Computed values

harmonic transition-state theory on RPBE//rev-vdW-DF2 run on the reaction HCOOH* → COOH* + H* on Rh(111) precovered with 1.9 (Cp) per nm², 1.57 nm² cell finished: base-10 logarithm of the per-site reverse rate constant in s⁻¹ at 300 °C and unit coverages = 4.6
harmonic transition-state theory on r2SCAN+rVV10//rev-vdW-DF2 run on HI* + O* → OH* + I* on the mixed silicon–titanium-terminated (0001) surface of Ti₅Si₃ (remark: the same calculation in rev-vdW-DF2 missed its lab check on barriers; run without spin, with rev-vdW-DF2's change with spin added; the program warned about an electronic state; the barrier may be far too high, as the path may not begin at the reactant's lowest pose) finished: base-10 logarithm of the per-site reverse rate constant in s⁻¹ at 300 °C and unit coverages = -1.6
harmonic transition-state theory on optB88-vdW//rev-vdW-DF2 run on the reaction MoO(OH)I2* → MoOI2* + OH* on Mo(111) (remark: the same calculation in rev-vdW-DF2 missed its lab check on barriers; a bond is so stretched that an adsorbate may be little more than its pieces) finished: base-10 logarithm of the per-site reverse rate constant in s⁻¹ at 300 °C and unit coverages = 11.3
harmonic transition-state theory on r2SCAN+rVV10//rev-vdW-DF2 run on AlHI₂(ads) → AlI₂(ads) + H(ads) on Al-terminated NiAl(100) (remark: the same calculation in rev-vdW-DF2 missed its lab check on barriers; an adsorbate has partly split) finished: base-10 logarithm of the per-site reverse rate constant in s⁻¹ at 300 °C and unit coverages = 8.7
harmonic transition-state theory on optB88-vdW//rev-vdW-DF2 run on loss of one H atom from adsorbed H₂O to the Ir(211) surface, leaving OH* and H*, at a fluorine precoverage of 14.6 atoms per nm², cell cross-section 1.09 nm^2 (remark: the same calculation in rev-vdW-DF2 missed its lab check on clean surfaces' barriers; the layer rearranges into a lower form than its reference; the layer rearranges into a higher form than its reference, and a lower one may exist; the layer has a lower arrangement that the search missed; the barrier may be too high, as the path starts above the reactants' lowest state) finished: base-10 logarithm of the per-site reverse rate constant in s⁻¹ at 300 °C and unit coverages = 6.6
harmonic transition-state theory on RPBE//rev-vdW-DF2 run on surface reaction SiH₄(ads) + Cl(ads) → SiH₃(ads) + HCl(ads) on Ru(0001) bearing 5.9 preadsorbed Cl per nm², cell cross-section 1.02 nm^2 (remark: may be too fast, as any rise to the separated fragments isn't counted) finished: base-10 logarithm of the per-site reverse rate constant in s⁻¹ at 300 °C and unit coverages = 2.7
harmonic transition-state theory on optB88-vdW//rev-vdW-DF2 run on Si₂H₆* → SiH₃SiH₂* + H* on O-precovered, Si-terminated tetragonal MoSi₂(112) (7.3 O/nm²), cell cross-section 1.24 nm^2 (remark: the same calculation in rev-vdW-DF2 missed its lab check on clean surfaces' barriers; the surface itself rearranges; the layer rearranges into a lower form than its reference; counts from the reactant's rearranged layer; may include a further rebuilding of the surface; a lower path may have been missed) finished: base-10 logarithm of the per-site reverse rate constant in s⁻¹ at 300 °C and unit coverages = 6.4
harmonic transition-state theory on optB88-vdW//rev-vdW-DF2 run on reaction Si₂H₆* + Cl* → SiH₃SiH₂* + HCl* on the Co/Si-terminated CoSi₂(110) surface (remark: the same calculation in rev-vdW-DF2 missed its lab check on barriers; a bond is so stretched that an adsorbate may be little more than its pieces; only an estimate, as no saddle converged; a reactant or product has no intact minimum) finished: base-10 logarithm of the per-site reverse rate constant in s⁻¹ at 300 °C and unit coverages = 1.0
harmonic transition-state theory on optB88-vdW//rev-vdW-DF2 run on reaction Hf(NH2)CpCl3* → Hf(HCl)Cp(NH)Cl2* on Hf/N-terminated HfN(100) (remark: the same calculation in rev-vdW-DF2 missed its lab check on barriers; an adsorbate's ring lies on the surface, and has nearly left its metal; the path's real top is probably higher; probably too high; only an estimate, as no saddle converged) finished: 300 °C reverse rate constant, log10(k/s⁻¹) = 5.2
harmonic transition-state theory on rev-vdW-DF2 run on surface reaction Si₂H₆* + F* → SiH₃SiH₂* + HF* on an Si/Ti-terminated C54-TiSi₂(131) slab in the a < b < c axis setting (remark: this method missed its lab check on barriers; an adsorbate has partly split) finished: base-10 logarithm of the per-site reverse rate constant in s⁻¹ at 300 °C and unit coverages = 2.1
harmonic transition-state theory on rev-vdW-DF2 run on SiH₂Cl₂* → SiHCl₂* + H* on the Si-terminated TaSi₂(10-12) surface with 3.9 N(CH₃)₂/nm² preadsorbed, cell cross-section 1.53 nm^2 (remark: this method missed its lab check on clean surfaces' barriers; the layer rearranges into a higher form than its reference, and a lower one may exist; the surface itself rearranges; getting through the layer probably has a higher barrier) finished: base-10 logarithm of the per-site reverse rate constant in s⁻¹ at 300 °C and unit coverages = 9.8